Calculated properties

Crystal; Space group; Case; Functional; ε_inf
Ni3(BO3)2; Pnnm; on the r2SCAN+U structure; r²SCAN+U with independent particles and HSE06's gap; 3.46